DFT results

sellaite (magnesium fluoride), under 4 GPa; PBEsol; directionally averaged hole effective mass (harmonic mean) 2.849 mₑ
ordered InP0.75As0.25 in No. 115; GFN1-xTB (tight binding); atomic volume 26.9 Å3/atom